lone ruthenium adatom on a pseudomorphic Pd monolayer film on Cu(100)
functional: transition-state theory on PBEsol with r2SCAN+rVV10's prefactor
remark: not checked against measurements; the adatom is metastable, as it's lower once it enters or rearranges the surface; the adatom is partly embedded, or the surface buckles under it; probably depends on the cell's size; the added element's arrangement is assumed; the prefactor is assumed, and may be tenfold off
per-path rate constant for adatom exchange with a surface atom at 25 °C: 0.035 s⁻¹
per-path rate constant for adatom exchange with a surface atom at 100 °C: 23 s⁻¹
per-path rate constant for adatom exchange with a surface atom at 250 °C: 37000 s⁻¹
per-path rate constant for adatom exchange with a surface atom at 400 °C: 2.2e+06 s⁻¹

isolated Mo adatom on Ta(110) whose top layer contains Ru at a fraction of 1/4
functional: transition-state theory on PBEsol with r2SCAN+rVV10's prefactor
remark: not checked against measurements; the added element's arrangement is assumed; the prefactor is assumed, and may be tenfold off
per-path rate constant for adatom exchange with a surface atom at 25 °C: 1.4e-07 s⁻¹
per-path rate constant for adatom exchange with a surface atom at 100 °C: 0.0012 s⁻¹
per-path rate constant for adatom exchange with a surface atom at 250 °C: 38 s⁻¹
per-path rate constant for adatom exchange with a surface atom at 400 °C: 12000 s⁻¹

a single Ru adatom on W(110) with Ge in a quarter of its top layer
functional: transition-state theory on PBEsol with r2SCAN+rVV10's prefactor
remark: not checked against measurements; the added element's arrangement is assumed; the prefactor is assumed, and may be tenfold off
per-path rate constant for adatom exchange with a surface atom at 25 °C: 4.7e+08 s⁻¹
per-path rate constant for adatom exchange with a surface atom at 100 °C: 2.5e+09 s⁻¹
per-path rate constant for adatom exchange with a surface atom at 250 °C: 1.7e+10 s⁻¹
per-path rate constant for adatom exchange with a surface atom at 400 °C: 4.9e+10 s⁻¹

isolated Ru adatom on Mo(110) whose top layer contains Sn at a fraction of 1/4
functional: transition-state theory on r2SCAN+rVV10
remark: not checked against measurements; the added element's arrangement is assumed; the prefactor is assumed, and may be tenfold off
per-path rate constant for adatom exchange with a surface atom at 25 °C: 0.0056 s⁻¹
per-path rate constant for adatom exchange with a surface atom at 100 °C: 4.2 s⁻¹
per-path rate constant for adatom exchange with a surface atom at 250 °C: 8000 s⁻¹
per-path rate constant for adatom exchange with a surface atom at 400 °C: 520000 s⁻¹